formula; space group; system; method; remark; result; measured
orthorhombic Al6P5As; C222; at 1 GPa; DFT-r2SCAN; -; "a 5.485 Å; unit-cell parameter b 16.45 Å; c-axis lattice parameter 5.485 Å; mass per unit volume 2.627 g/cm^3; average nearest-neighbor distance 2.368 Å; shortest P–neighbor distance in the first coordination shell 2.362 Å"; -
InGaAl2N4; C2/m; at 4 GPa; DFT-HSE06; -; "a 9.929 Å; unit-cell parameter b 2.976 Å; c-axis lattice parameter 5.188 Å; mass per unit volume 6.478 g/cm^3; average nearest-neighbor distance 2.042 Å; shortest N–neighbor distance in the first coordination shell 1.999 Å"; -
TiMoN; Imma; -; DFT-r2SCAN; -; "a 4.167 Å; unit-cell parameter b 4.319 Å; c-axis lattice parameter 7.988 Å; mass per unit volume 7.292 g/cm^3; average nearest-neighbor distance 2.045 Å"; -
tetragonal intermetallic Sc3RuPt2; P4/mmm; -; DFT-r2SCAN; -; "a 3.307 Å; c-axis lattice parameter 9.391 Å; mass per unit volume 10.12 g/cm^3; average nearest-neighbor distance 2.794 Å"; -
tetragonal TaPO5; P4/nmm; at 20 GPa; DFT-r2SCAN; -; "a 6.261 Å; c-axis lattice parameter 3.844 Å; mass per unit volume 6.434 g/cm^3; average nearest-neighbor distance 1.593 Å; shortest O–neighbor distance in the first coordination shell 1.506 Å; longest O–X distance (X = first-shell neighbor) 1.812 Å"; -
orthorhombic Ag2HgSnS2Se2; Fmm2; -2.4% biaxial strain in the (001) plane; DFT-r2SCAN; -; "a 8.030 Å; unit-cell parameter b 8.254 Å; c-axis lattice parameter 12.56 Å; mass per unit volume 6.043 g/cm^3; average nearest-neighbor distance 2.503 Å; shortest Hg–neighbor distance in the first coordination shell 2.586 Å"; -
rhombohedral Cd4Zn3S6Se; R3m; -; DFT-HSE06; -; "a 4.034 Å; c-axis lattice parameter 70.07 Å; mass per unit volume 4.628 g/cm^3; average nearest-neighbor distance 2.446 Å; shortest Se–neighbor distance in the first coordination shell 2.457 Å; longest Se–X distance (X = first-shell neighbor) 2.589 Å"; -
hexagonal titanium tantalum aluminum carbide TiTaAlC; P6_3mc; -; DFT-r2SCAN; -; "a 3.059 Å; c-axis lattice parameter 13.83 Å; mass per unit volume 7.937 g/cm^3; average nearest-neighbor distance 2.311 Å"; -
orthorhombic GaAlPSb; Pmm2; +2% biaxial strain in the (010) plane; DFT-r2SCAN; -; "a 4.062 Å; unit-cell parameter b 4.186 Å; c-axis lattice parameter 5.936 Å; mass per unit volume 4.103 g/cm^3; average nearest-neighbor distance 2.487 Å; shortest Al–neighbor distance in the first coordination shell 2.428 Å"; -
orthorhombic yttrium molybdenum oxide YMoO3; Pnma; -1.2% uniaxial strain along [001]; DFT-HSE06; not the ground state; "a 5.795 Å; unit-cell parameter b 7.865 Å; c-axis lattice parameter 5.331 Å; mass per unit volume 6.366 g/cm^3; average nearest-neighbor distance 2.125 Å; shortest Y–neighbor distance in the first coordination shell 2.222 Å"; -
orthorhombic Sb2Te3; Fdd2; -; DFT-HSE06; -; "a 13.44 Å; unit-cell parameter b 13.52 Å; c-axis lattice parameter 7.775 Å; mass per unit volume 5.888 g/cm^3; average nearest-neighbor distance 2.902 Å"; Sb2Te3 (R-3m): density = 6.44 g/cm³ (298 K)
tetragonal strontium tantalum oxide Sr2TaO4; I4/mmm; at 2 GPa; DFT-r2SCAN; -; "a 3.990 Å; c-axis lattice parameter 12.62 Å; mass per unit volume 6.945 g/cm^3; average nearest-neighbor distance 2.128 Å; average Sr-site bond length (9 nearest neighbors) 2.735 Å"; -
tetragonal calcium aluminum telluride CaAl2Te4; I422; -; DFT-r2SCAN; -; "a 8.185 Å; c-axis lattice parameter 6.703 Å; mass per unit volume 4.470 g/cm^3; average nearest-neighbor distance 2.748 Å"; -
trigonal LaSnSbO6; P312; -; DFT-r2SCAN; -; "a 5.343 Å; c-axis lattice parameter 5.207 Å; mass per unit volume 6.131 g/cm^3; average nearest-neighbor distance 2.054 Å"; -
In4As3Sb; P-4m2; -; DFT-r2SCAN; -; "a 4.404 Å; c-axis lattice parameter 12.43 Å; mass per unit volume 5.550 g/cm^3; average nearest-neighbor distance 2.679 Å"; -
rhombohedral indium aluminum nitride InAlN2; R3m; -; DFT-r2SCAN; -; "a 3.302 Å; c-axis lattice parameter 16.43 Å; mass per unit volume 5.455 g/cm^3; average nearest-neighbor distance 1.949 Å; shortest In–neighbor distance in the first coordination shell 2.101 Å; longest In–X distance (X = first-shell neighbor) 2.181 Å"; -